We ran DFT-r2SCAN on CoB (Pnma) (+1.5% biaxial strain in the (100) plane, other dimensions held) and found that its average nearest-neighbor distance ⟨d_NN⟩ is 1.967 Å, its minimum first-shell distance around B is 1.859 Å and its longest B bond length in the first coordination shell is 2.146 Å.

When Ti₂SiGe (C2/m) (+1% biaxial strain in the (100) plane, other dimensions held) is calculated with DFT-r2SCAN, the average nearest-neighbor distance ⟨d_NN⟩ is 2.629 Å, the minimum first-shell distance around Ge is 2.637 Å and the longest Ge bond length in the first coordination shell is 3.157 Å.

When Ga₄AlPN₆ (R3) (on the lattice of Ga4AlBN6) is calculated with DFT-r2SCAN, the average nearest-neighbor distance ⟨d_NN⟩ is 1.772 Å and the mean distance d_avg of the 4 nearest atoms from the P site is 1.613 Å.

When In₂Ga₅PSb₆ (R3m) (+3.6% uniaxial strain along [0001], other dimensions held) is calculated with DFT-r2SCAN, the average nearest-neighbor distance ⟨d_NN⟩ is 2.664 Å, the minimum first-shell distance around In is 2.780 Å and the longest In bond length in the first coordination shell is 2.895 Å.

When CrPt3 (P63/mmc) (spins up-down-up-down) is calculated with DFT-PBEsol, the average nearest-neighbor distance ⟨d_NN⟩ is 2.707 Å.

We ran HSE06+D3 on AsN₉ (R3̄) (on the lattice of SbN9) and found that its average nearest-neighbor distance ⟨d_NN⟩ is 1.237 Å and its mean distance d_avg of the 3 nearest atoms from the As site is 1.913 Å.

We ran DFT-HSE06 on AgGaS₂ (R3̄m) (+0.75% shear strain between [11-20] and [1-100]) and found that its average nearest-neighbor distance ⟨d_NN⟩ is 2.383 Å, its minimum first-shell distance around S is 2.362 Å and its longest S bond length in the first coordination shell is 2.458 Å.

We ran DFT-r2SCAN on TiNb₂Si₂ (P4/mbm) (-2.25% biaxial strain in the (001) plane, other dimensions held) and found that its average nearest-neighbor distance ⟨d_NN⟩ is 2.467 Å, its minimum first-shell distance around Nb is 2.538 Å and its longest Nb bond length in the first coordination shell is 2.638 Å.

When CuHg2AlSe4 (Cm) (+2% uniaxial strain along [001], other dimensions held) is calculated with DFT-r2SCAN, the average nearest-neighbor distance ⟨d_NN⟩ is 2.457 Å, the minimum first-shell distance around Cu is 2.367 Å and the longest Cu bond length in the first coordination shell is 2.933 Å.

We ran DFT-PBEsol on LaPt₄Si (Cmmm) (on the lattice of LaNi4Si) and found that its average nearest-neighbor distance ⟨d_NN⟩ is 2.453 Å and its average first-shell bond length around the Pt site is 2.585 Å.

We ran DFT-r2SCAN on Ga₄AlN₃As₂ (Cm) (on the lattice of In4AlN3As2) and found that its average nearest-neighbor distance ⟨d_NN⟩ is 2.125 Å and its average first-shell bond length around the Ga site is 2.190 Å.

When C₈H₇SbTe₂ (P2₁) (-1.5% biaxial strain in the (001) plane, other dimensions held) is calculated with r2SCAN+D3(BJ), the average nearest-neighbor distance ⟨d_NN⟩ is 1.313 Å, the minimum first-shell distance around Sb is 1.781 Å and the longest Sb bond length in the first coordination shell is 1.781 Å.